| crystal | system | theory | remark | result |
|---|---|---|---|---|
| amorphous In-Ga-Zn-O (In:Ga:Zn = 4:2:3) | Zn atom (bonded to 4 O at 1.92 to 2.10 Å), defect-free, quenched sample 2 | r2SCAN with semicore states | such values missed their lab check; a learned potential made the glass | nuclear quadrupole coupling constant C_Q of ⁶⁷Zn 28.4 MHz |
| a-InGaZnO4 | Zn atom (bonded to 4 O; 3.47 Å from the defect) at an O vacancy holding one H (charge -1; as H on metal; the missing O was bonded to 1 In, 1 Ga and 2 Zn; nearest metals Ga at 2.0 Å, In at 2.1 Å, Zn at 2.3 Å, Zn at 2.4 Å and In at 3.6 Å) | LAK on r2SCAN geometries | such values missed their lab check; a learned potential made the glass; it may ionize in a larger cell; metals trap two of the electrons, and in HSE06 such forms are almost never as stable as charge +1 | nuclear quadrupole coupling constant C_Q of ⁶⁷Zn -21.8 MHz |
| amorphous In-Zn oxide (In:Zn = 1:3) | Zn atom (bonded to 4 O at 1.97 to 2.03 Å), defect-free, quenched sample 1 | r²SCAN | such values missed their lab check; a learned potential made the glass; the sign means little, as η is near 1 | nuclear quadrupole coupling constant C_Q of ⁶⁷Zn 15.2 MHz; η_Q 0.92 |
| amorphous In-Ga-Zn-O (In:Ga:Zn = 3:2:1) | Zn atom (bonded to 5 O; to 4 O without the defect; 2.34 Å from the defect) at interstitial H (charge -1; as a hydroxyl; nearest metals Zn at 2.3 Å, Ga at 2.5 Å, In at 2.7 Å, In at 2.7 Å and In at 2.7 Å) | HSE06 on r2SCAN geometries | such values missed their lab check; a learned potential made the glass; it may ionize in a larger cell; metals trap two of the electrons, and in HSE06 such forms are almost never as stable as charge +1; includes a lasting rearrangement of the glass | nuclear quadrupole coupling constant C_Q of ⁶⁷Zn 15.3 MHz |